At the r²SCAN level, the scandium zirconium antimonide ScZr<sub>2</sub>Sb (Cmcm) shows a formation energy per atom of -0.63 eV/atom. At the r²SCAN level, YbPd3B (Pm-3m) shows a formation energy per atom of -0.60 eV/atom.